Calculated properties

We ran r²SCAN on Sr$_{2}$Si$_{3}$ (space group P2$_{1}$/m) and found that its mean atomic volume is 25 A^3/atom. When Ti$_{3}$O$_{2}$ (space group R$\bar{3}$c) is calculated with r²SCAN, the mean atomic volume is 11 A^3/atom. We ran r²SCAN on Bi$_{15}$PdV$_{16}$O$_{64}$ (space group Imm2) and found that its mean atomic volume is 14 A^3/atom. When Cs$_{8}$Cd$_{8}$In$_{7}$TiF$_{48}$ (space group P$\bar{1}$) is calculated with r²SCAN, the mean atomic volume is 18 A^3/atom. When ScCo$_{6}$As$_{4}$ (space group P$\bar{6}$m2) is calculated with r²SCAN, the mean atomic volume is 13 A^3/atom. When InAsO$_{3}$ (space group Pnma) is calculated with HSE06+D3, the mean atomic volume is 12 A^3/atom. We ran r²SCANh on Sr$_{8}$Pt$_{7}$TiTe$_{8}$O$_{48}$ (space group P312) and found that its mean atomic volume is 14 A^3/atom. When Ba$_{3}$V$_{2}$O$_{7}$ (space group I4/mmm) is calculated with r²SCAN+rVV10, the mean atomic volume is 14 A^3/atom. We ran r²SCAN on GdZnGe (space group P6$_{3}$/mmc) and found that its mean atomic volume is 21 A^3/atom. We ran HSE06 on SrLa$_{2}$Sc$_{2}$O$_{7}$ (space group I4/mmm) and found that its mean atomic volume is 14 A^3/atom. We ran r²SCAN on Ca$_{2}$Hg (space group Pnma) and found that its mean atomic volume is 31 A^3/atom. When ordered ScSe$_{0.2}$S$_{0.8}$ (space group R$\bar{3}$m) is calculated with PBEsol, the mean atomic volume is 18 A^3/atom. When OsGa3 (space group P42/mnm) is calculated with r²SCAN, the mean atomic volume is 18 A^3/atom. When KTi2As2O (space group P4/mmm) (without spin polarization) is calculated with r²SCAN, the mean atomic volume is 20 A^3/atom. When LaMo6S8 (space group R-3) is calculated with r²SCAN, the mean atomic volume is 19 A^3/atom. When AgNi(CN)$_{4}$ (space group Cmcm) is calculated with r²SCAN+rVV10, the mean atomic volume is 16 A^3/atom.